DFT results

When the boron–hydrogen complex (B_Mg–H_i) in B1 MgO (charge +1, spin 1/2, about Cs symmetry, nucleus: Mg with 6 O at 2.03 to 2.12 Å and 1 B at 2.52 Å, 2.52 Å from the atom with the most spin, mean of 2 alike) is calculated with PBEsol on HSE06 geometries (remark: this charge is never the stable one; the isotropic part lacks core polarization), the A_iso(²⁵Mg) is -2.70 MHz and the anisotropic ²⁵Mg hyperfine coupling constant b (A∥ = a + 2b) is -0.15 MHz.